DFT results

AM05+U+SOC gives EuNi3 (R-3m, #166) a magnetization M of 1.66 μB/atom. LDA predicts that Cr2F2OSe2Sr2 (I4/mmm, #139) (at 12 GPa) has a magnetization M of 0.56 μB/atom. HSE06+D3(BJ) predicts that VZr2S6 (P-31m) has a magnetization M of 0.11 μB/atom. HSE06 predicts that Sc2Mn2Ni3Ru (Fmmm) has a magnetization M of 1.26 μB/atom. PBEsol gives CdGdGe2Ni (F222, #22) a magnetization M of 1.39 μB/atom. LDA predicts that GaNiO3 (P63/mmc, #194) has a magnetization M of 0.20 μB/atom. vdW-DF predicts that B2 MnZn (Pm-3m, #221) (on the lattice of TaMn) has a magnetization M of 1.60 μB/atom. HSE06 gives F2MnO2Sr2 (I4/mmm, #139) (remark: not the ground state; doubtful: the run may have ended in a false, metastable or unconverged electronic or spin state) a magnetization M of 0.43 μB/atom. PBEsol gives Ni2Pt7 (P-31m, #162) (at 5 GPa) a magnetization M of 0.35 μB/atom. PBEsol gives Cd2Fe3Si (R-3m, #166) (+0.8% biaxial strain in the (0001) plane) a magnetization M of 0.97 μB/atom. optB86b-vdW+SOC predicts that CoGa2Nb (P4/mmm, #123) has a magnetization M of 0.07 μB/atom. WC predicts that B3CFe8 (P422, #89) has a magnetization M of 1.21 μB/atom. r2SCAN predicts that AsBaBiMn2 (I4mm, #107) (remark: not the ground state; doubtful: it relaxed to a cell whose proportions differ from the given one's by over 8%) has a magnetization M of 1.83 μB/atom. r2SCAN gives BaKO6Ti2 (Fm-3m, #225) (remark: doubtful) a magnetization M of 0.10 μB/atom. PBEsol predicts that B2Fe (P6/mmm, #191) (on the lattice of MoB2) has a magnetization M of 0.94 μB/atom. r²SCAN+SOC gives BaCrF6 (R-3m, #166) a magnetization M of 0.25 μB/atom. r2SCAN predicts that Mg2NbO6Ti (R3, #146) has a magnetization M of 0.10 μB/atom. optB86b-vdW gives Al5CoMo (P4/mmm, #123) a magnetization M of 0.10 μB/atom. optB86b-vdW gives CsCl-type AlFe (remark: doubtful: the cell isn't fully relaxed) a magnetization M of 0.33 μB/atom. LAK predicts that MnV4W (F-43m) has a magnetization M of 0.28 μB/atom. PBEsol gives Mo4NbRu (Cmm2, #35) a magnetization M of 0.03 μB/atom. optB86b-vdW predicts that Co4RhTa (F-43m, #216) has a magnetization M of 0.90 μB/atom. v2-sregTM gives B20 MnSi (P213) a magnetization M of 0.50 μB/atom. Measurements on MnSi (P213) find a saturation moment per atom of 0.2 μB (below Curie temperature). r2SCAN predicts that FeGaMg (I4mm, #107) (remark: not the ground state) has a magnetization M of 0.72 μB/atom.